bare (001) face of TiSi2 in the C54 structure versus a-SiO2 with an areal OH density of 4.1 nm⁻², initial uptake of tricarbonyl(trimethylenemethane)ruthenium after the inhibitor butanethiol (100 Pa; a full layer wherever it stays), at 10 Pa precursor / transition-state theory on r2SCAN+rVV10 (no better than guessing on published processes) (remark: this method missed its lab check on sticking probabilities; first steps on ideal surfaces, not a film's selectivity; one patch of a glass that a learned potential made; the limits are for a further step that takes 1 s or no time; the reference surface relaxed to a lower form; the slab has a lower form; this approach missed its lab check on selectivity; uptake on TiSi2(001) is rough) / lower end of the estimated range of log10 of the TiSi2(001) versus SiO2 uptake-rate ratio at 250 °C: -31.6 / lower end of the estimated range of log10 of the TiSi2(001) versus SiO2 uptake-rate ratio at 350 °C: -26.6 / log10(r_TiSi2(001)/r_SiO2) upper bound (250 °C): -30.1 / log10(r_TiSi2(001)/r_SiO2) upper bound (350 °C): -23.3